orthorhombic NpLi3S4 (No. 69) was studied in PBEsol, where its crystal density equals 4.491 g/cm³, its mean nearest-neighbor separation equals 2.537 Å, its lattice parameter a equals 7.413 Å, its b-axis lattice constant equals 10.23 Å, its cell parameter along the c axis equals 15.06 Å and its average distance from the S site to its 6 nearest neighbors equals 2.614 Å.
Ge2Si2C (Imm2) was studied in MACE-MPA-0 (machine-learned potential), where its atomic volume equals 16.8 A^3/atom.
Within r2SCAN, tetragonal Mn3BeTe4 (No. 115) (+2.25% uniaxial deformation along [110]) is found to have a hole eff. mass (directional harmonic avg.) of 0.771 m0, a maximum site-projected spin moment of 4.366 μB, a strain-induced change in total energy of 1.320 meV/atom and a uniaxial tensile stress (negative in compression) of 0.679 GPa.
tetragonal Pt4Fe2MoCu (No. 123) ((001) in-plane biaxial strain of +0.75%) was studied in TM, where its electronic DOS in a window of about ±0.2 eV centered on the Fermi energy equals 0.602 states/eV per atom, its electron spin polarization in an energy window around E_F equals -16.11 % and its maximum site-projected spin moment equals 3.001 μB.
Within HSE06, rhombohedral Pb2Rb2AsP (No. 160) is found to have a crystal density of 5.518 g/cm³, a mean nearest-neighbor separation of 2.970 Å, a lattice parameter a of 4.248 Å, a cell parameter along the c axis of 39.93 Å and an average distance from the Rb site to its 3 nearest neighbors of 3.341 Å.
Hf3Mo2C2N3 (R3m) (on the lattice of Hf3Cr2C2N3) was studied in r2SCAN, where its electronic DOS in a window of about ±0.2 eV centered on the Fermi energy equals 0.409 states/eV per atom.
Within GLLB-SC, orthorhombic FeSi2 (No. 64) ((100) in-plane biaxial strain of -3%) (remark: doubtful) is found to have an electron effective mass of 4.07 m0.
Within HSE06, orthorhombic AlIn3ScN5 (No. 44) (+3% (001) biaxial strain, out-of-plane dimension fixed) is found to have a calculated minimum direct band gap of 1.410 eV, a strain-induced change in total energy of 25.64 meV/atom and an average in-plane normal stress (+ tensile, − compressive) of 9.075 GPa.
Within r2SCAN, orthorhombic AgPtIr2W4 (No. 25) ((001) in-plane biaxial strain of -1%) is found to have a largest Ir–ligand distance in the first coordination shell of 2.876 Å and a lattice strain perpendicular to the (001) planes of 0.757 %.
cubic Au4PdY (No. 216) was studied in SevenNet-0 (machine-learned potential) (remark: without LO-TO splitting), where its top zone-centre optical mode equals 220 cm⁻¹.
Within PBEsol, orthorhombic ordered Sn0.25Si0.25Ge0.5 (No. 25) is found to have a polycrystalline shear modulus in the Voigt-Reuss-Hill approximation of 39.69 GPa, an isotropic Young's modulus in the Voigt–Reuss–Hill (VRH) scheme of 98.46 GPa, a VRH Poisson's ratio of 0.240, a calculated Vickers hardness (empirical relation) of 5.993 GPa, an isotropic aggregate V_P of 4.875 km s⁻¹ and a v_t (polycrystal) of 2.850 km s⁻¹.
Within vdW-DF, monoclinic In2F3 (No. 12) ((001) in-plane biaxial strain of +0.75%) is found to have a calculated minimum direct band gap of 2.179 eV.